Computed values

formula; space group; system; functional; remark; result
indium(II) sulfide; R-3m; -; DFT-r2SCAN; -; "elastic shear modulus 22 GPa; Young modulus 58 GPa"
BiSbAs2; Pm; -; r²SCAN+rVV10; -; cell volume per atom 27.1 Å³ per atom
LiGeBS₄; I-4; -; DFT-r2SCAN; -; "elastic shear modulus 26 GPa; Young modulus 66 GPa"
MgTaN₂; P6₃/mmc; -; DFT-r2SCAN; -; bulk modulus B 241 GPa
LuCuO2; P63/mmc; temperature: 300; Boltzmann equation in r²SCAN; -; "direction-averaged lattice contribution to the thermal conductivity at 300 K from Boltzmann transport theory at the r2SCAN level 21.03 W m-1 K-1; lattice thermal conductivity along the least conductive direction at 300 K (r2SCAN) 20.0 W m-1 K-1; κ_ph anisotropy ratio (max/min, 300 K, r2SCAN-BTE) 1.15; average relative linewidth ⟨Γ/ω⟩ at 300 K from the r2SCAN phonon Boltzmann equation 1.48 %; ratio of coherence conductivity κ_c to total lattice thermal conductivity κ_L at 300 K (BTE with the r2SCAN functional) 0.61 %"
K3MoO4; P-1; -; r²SCAN+U; the magnetic order is undecided; magnetic moment 0.12 μ_B/atom
PtV₂Se₆; C2/m; spin-orbit: if heavy; Eliashberg theory (on r²SCAN's linear response, with PBEsol's spin-orbit correction); -; "clean-limit coherence length (r2SCAN, with any SOC correction) 1250 nm; λ × mean-squared phonon energy from r2SCAN (SOC correction included, if any) 132 meV²"
Mg₈Ni₃Mn₂O₁₃; P-1; -; r²SCAN+U; -; "elastic shear modulus 115 GPa; Young modulus 283 GPa"
La₂MgO₄; Pbam; -; DFT-r2SCAN; -; "high-frequency relative permittivity 4.32; min ω_opt(Γ) -70 1/cm; highest Γ-point phonon frequency including LO–TO splitting 620 1/cm"
DyScRhAg; F-43m; -; DFT-r2SCAN; -; "ρ_ph(300 K) along the best-conducting direction (r2SCAN) 16.08 μΩ-cm; maximum-to-minimum directional resistivity ratio from the r²SCAN functional 1.00; phonon-limited resistivity at 77 K from the Ziman formula (r2SCAN) 3.28 μΩ-cm; temperature coefficient of resistivity (TCR) due to electron-phonon scattering at 300 K, calculated with r2SCAN 0.346 % per K; Drude momentum relaxation time at T = 300 K calculated with r²SCAN 10.4 fs; unscreened plasma frequency ω_p from the r²SCAN functional 5.40 eV"
Ni₄In₇SnO₁₆; P2/m; -; r²SCANh; -; "density 6.76 g/cm3; ΔE vs. competing phases 64 meV/atom"
barium metaniobate; P4/mmm; -; DFT-r2SCAN; -; formation enthalpy -3.05 eV/atom
LiCu₂AlS₄; I-4; -; DFT-r2SCAN; the magnetic order is undecided; "site magnetic moment (max.) 0.25 μ_B; μ_0M 0.09 T; absolute DOS spin polarization at E_F 1 %; lowest energy among non-FM spin configurations, referenced to FM 0.0 meV per magnetic atom"
Ag₂SiTe₂Se; Cmc2₁; (101) surface plane; DFT-r2SCAN; -; E_surf 0.22 J/m^2
Sb₅Se₅S₂; C2/m; -; G₀W₀@r²SCAN; -; "band narrowing at E_F from r2SCAN to G0W0 -5 %; G0W0 occupied bandwidth (r2SCAN starting point) 6.69 eV; quasiparticle renormalization factor Z at E_F from G₀W₀ on top of r²SCAN 0.72"
Al₃BC; Pnma; -; HSEsol; -; "theoretical minimum direct energy gap 1.28 eV; density 2.89 g/cm3; ΔE vs. competing phases -63 meV/atom"
Be2TeSe; I-42d; (103) surface; r²SCAN+rVV10; -; E_surf 0.80 J/m^2
Ru2Te3Se; P21; -; DFT-HSE06; -; theoretical bandgap energy 0.90 eV
PoS₂; R-3m; -; r²SCAN+D4; -; "elastic shear modulus 16 GPa; Young modulus 41 GPa"
Tl₂PdAs₄Se₈; Cm; -; r²SCAN+rVV10; -; cell volume per atom 27.1 Å³ per atom
Cu₂Ti₃O₈; C2/m; -; HSE06, on the structure from r²SCAN+U; -; high-frequency relative permittivity 5.01
SnGeTe₂; P6₃mc; -; strained cells' stresses (r²SCAN); -; longitudinal elastic stiffness given to AMSET 37 GPa
CaMg₁₈BeSe₁₉S; P3m1; -; r²SCAN+rVV10; -; cell volume per atom 20.3 Å³ per atom
KLiSn₂Te₃; P6₃mc; -; r²SCANh; without LO-TO splitting; highest phonon wavenumber at q = 0 (without LO–TO splitting) 347 1/cm